First-principles data

1. ordered Mg0.6Zn0.4 (P4_2/mnm, no. 136): DFT-r2SCAN volume 19 Å³/atom
2. Al2Ag6Sr (P4/mmm, no. 123): DFT-r2SCAN volume 20 Å³/atom
3. ZnAg6Sb (P-1, no. 2): DFT-r2SCAN volume 19 Å³/atom
4. Rb3Tl3CrBr8 (C2/m): r²SCAN+U+rVV10 volume 39 Å³/atom